DFT results

Task: estimate the LAK ΔSCF on r2SCAN geometries result for a W atom (bonded to 2 O at 2.06 to 2.14 Å, 1 N at 2.13 Å and 6 W at 2.69 to 3.24 Å; bonded to the added N; in the electrode's outer plane) at N on O's site (1.2 Å outside the electrode's outer plane) in a stack of amorphous Al2O3 between W(110) electrodes with 6.2 more O per nm² (remark: atoms' shifts narrowly missed their lab check; one small model of the interface; the stack has a lower, rebuilt form).
Answer: W 4f core-level shift relative to the same atom in the defect-free structure -0.08 eV